Simulation summary

r²SCAN predicts that KCu4AsS4 in P21, No. 4 has a potassium electric field gradient (V_zz) of -1.34 ×10²¹ V/m², a (V_xx − V_yy)/V_zz at the K site of 0.99, a K NQCC (absolute value) of 1.96 MHz, a highest-frequency K NQR line of 1.13 MHz, an arsenic electric field gradient (V_zz) of -17.2 ×10²¹ V/m² and a (V_xx − V_yy)/V_zz at the As site of 0.21.